Calculated properties

## amorphous InGaZnO4 of low density (5.24 g/cm³), O atom (bonded to 1 In and 2 Zn; 3.82 Å from the defect) at interstitial H (charge +1; as a hydroxyl; nearest metals Zn at 2.5 Å, Zn at 2.6 Å, Zn at 2.6 Å, In at 2.7 Å and In at 3.2 Å)
DFT-r2SCAN results
remark: such values missed their lab check; a learned potential made the glass; includes a lasting rearrangement of the glass
quadrupole coupling C_Q of ¹⁷O: 4.94 MHz
field-gradient asymmetry η: 0.29